crystal, symmetry, case, theory, remark, result
LiCaSb, Pnma, -, r2SCAN, -, lithium phonon band centre 313 1/cm; calcium phonon band centre 152 1/cm; antimony phonon band centre 99 1/cm
Sr3W2O9, R-3c, -, HSE06, -, optical permittivity ε_opt 3.68; refr. index 1.92; birefringence 0.011; reflectance in the transparent region below the gap 0.099; electronic dipole polarizability 21.1 Å³ per formula unit
hexagonal dinickel phosphide, -, -, r2SCAN, -, "intraband plasma frequency Ωp 3.8 eV; vF,rms 0.30 ×10⁶ m/s; logarithmic average phonon frequency ω_log 15 meV; λ-weighted rms phonon frequency √⟨ω²⟩ 21 meV; electron-phonon coupling constant λ times mean square phonon energy 220 meV²; phonon energy ħω where cumulative λ(ω) reaches λ/2 16 meV"
MgCdSn2As4, I-4, -, HSE06 + SOC, -, intrinsic Seebeck coefficient at 600 K with DOS scattering -662 μV K⁻¹; intrinsic Seebeck coefficient at 900 K with DOS scattering -430 μV K⁻¹
BaPtF, R-3m, conduction electrons, HSE06 + SOC, -, "S (900 K, doping 1e+18 cm⁻³) -214 μV K⁻¹; S (900 K, doping 1e+19 cm⁻³) -306 μV K⁻¹; S (900 K, doping 1e+20 cm⁻³) -148 μV K⁻¹"
BaLa2TiN4, Cmcm, holes, r2SCAN + SOC, "The undoped crystal's own electrons and holes change the coefficient by 10 μV/K or more up to 10¹⁸ per cm³ at 900 K, and the second set's often at heavier doping and lower temperature too. Those values hang on the gap, and on giving electrons and holes the same relaxation time. r2SCAN usually makes a gap too narrow. HSE06 gives these bands a gap of 1.95 eV", maximum power factor per unit relaxation time (PF/τ) at room temperature 11 ×10¹⁰ W/(m K² s); maximum power factor per unit relaxation time (PF/τ) at 600 K 19 ×10¹⁰ W/(m K² s); maximum power factor per unit relaxation time (PF/τ) at 900 K 25 ×10¹⁰ W/(m K² s)
NiMn2O4, Imma, -, r2SCAN+U, -, nickel phonon band centre 235 1/cm; manganese phonon band centre 271 1/cm; oxygen phonon band centre 446 1/cm
Zr2Pt2GaBi, I-42d, T = 600 K, r2SCAN, -, phonon frequency at 50% of cumulative κ_lat (grain size 100 nm) 55 1/cm; phonon frequency at 90% of cumulative κ_lat (grain size 100 nm) 106 1/cm
CuInMo2O8, C2/c, conduction electrons, HSE06 + SOC, -, maximum power factor per unit relaxation time (PF/τ) at room temperature 10 ×10¹⁰ W/(m K² s); maximum power factor per unit relaxation time (PF/τ) at 600 K 21 ×10¹⁰ W/(m K² s); maximum power factor per unit relaxation time (PF/τ) at 900 K 27 ×10¹⁰ W/(m K² s)
SrSnTe2, P4/mmm, holes, r2SCAN + SOC, "The undoped crystal's own electrons and holes change the coefficient by 10 μV/K or more up to 10¹⁸ per cm³ at 600 K and up to 10¹⁹ at 900 K, and the second set's often at heavier doping and lower temperature too. Those values hang on the gap, and on giving electrons and holes the same relaxation time. r2SCAN usually makes a gap too narrow. HSE06 gives these bands a gap of 0.50 eV", maximum power factor per unit relaxation time (PF/τ) at room temperature 14 ×10¹⁰ W/(m K² s); maximum power factor per unit relaxation time (PF/τ) at 600 K 44 ×10¹⁰ W/(m K² s); maximum power factor per unit relaxation time (PF/τ) at 900 K 88 ×10¹⁰ W/(m K² s)
Y3GaO6, Cmc21, Ga 2p3/2 core level, HSE06, -, core-level-to-VBM binding energy difference 1111.85 eV
CdBeSe2, Cm, holes, HSE06 + SOC, -, maximum power factor per unit relaxation time (PF/τ) at room temperature 5.7 ×10¹⁰ W/(m K² s); maximum power factor per unit relaxation time (PF/τ) at 600 K 17 ×10¹⁰ W/(m K² s); maximum power factor per unit relaxation time (PF/τ) at 900 K 29 ×10¹⁰ W/(m K² s)